Calculated properties

B2GP-PLYP-D3(BJ)//ωB97X-D3(BJ) gives the gas-phase dissociative electron attachment e⁻ + ZnCpEt → ZnEt + Cp⁻ (remark: not checked against measurements) a thermochemical threshold energy at 0 K of 1.22 eV.
PBE0-D3(BJ)//ωB97X-D3(BJ) gives the electron-attachment-induced fragmentation of vapor-phase RuFCl3 into RuFCl2⁻ and neutral Cl (remark: not checked against measurements; a ground state's spin is unsure) a thermochemical threshold energy at 0 K of -1.04 eV.
ωB97M-V//ωB97X-D3(BJ) gives the dipolar dissociation (DD) channel e⁻ + IrHF2 → H⁻ + [IrF2]⁺ + e⁻ (gas phase) (remark: not checked against measurements) a thermochemical threshold energy at 0 K of 12.56 eV.
PBE0-D3(BJ)//ωB97X-D3(BJ) predicts that the gas-phase dissociative electron attachment e⁻ + Ti(MeCp)Cl3 → TiCl3⁻ + MeCp (remark: not checked against measurements) has a thermochemical threshold energy at 0 K of 1.07 eV.
PBE0-D3(BJ)//ωB97X-D3(BJ) gives the gas-phase dissociative ionization e⁻ + SbCl3(PH3) → SbCl2(PH3)⁺ + Cl + 2 e⁻ (remark: not checked against measurements) a thermochemical threshold energy at 0 K of 10.12 eV.
B2GP-PLYP-D3(BJ)//ωB97X-D3(BJ) predicts that the gas-phase DI channel e⁻ + SnH2Cl2 → 2e⁻ + SnH2Cl⁺ + Cl (remark: not checked against measurements) has a thermochemical threshold energy at 0 K of 11.67 eV.
ωB97M-V//ωB97X-D3(BJ) gives the appearance of F⁺ from gaseous WOF2 under electron impact (co-products: WOF + 2 e⁻) (remark: not checked against measurements) a thermochemical threshold energy at 0 K of 23.63 eV.
PBE0-D3(BJ)//ωB97X-D3(BJ) gives the gas-phase dissociative electron attachment e⁻ + GeO(OH) → GeO⁻ + OH (remark: not checked against measurements) a thermochemical threshold energy at 0 K of 1.40 eV.